Calculations on neutral antisite sulfur on the silver sublattice in FeAgS2 (space group I-42d) (40-atom cell, from the pure elements) with r²SCAN+rVV10 (remark: doubtful: it includes the strain energy of another functional's geometry) yield a defect formation energy of 1.53 eV. With OFR2, we obtain for neutral antisite silicon on the magnesium sublattice in Rh2MgSi (space group Fm-3m) (32-atom cell, from the pure elements) a defect formation energy of 0.53 eV. With DFT (PBEsol), we obtain for a neutral missing hafnium atom in Ni3CoHf2Si4 (space group P-4m2) (40-atom cell, from the pure elements) a defect formation energy of 4.12 eV. With MACE-MPA-0+D3(BJ) (machine-learned potential), we obtain for a neutral missing hafnium atom in SnHfS4 (space group C2/m) (36-atom cell, from the pure elements) (remark: doubtful) a defect formation energy of 7.16 eV.